Computed values

Formula, Symmetry, Method, Volume per atom [Å³ per atom]
Na2YOsO6, P21/c, DFT-r2SCAN, 13
Rb2Sb2Te3S, P1, r2SCAN+rVV10, 39
Hf6CoAl2, P-62m, DFT-r2SCAN, 19
Ca2Zn17, R-3m, DFT-r2SCAN, 16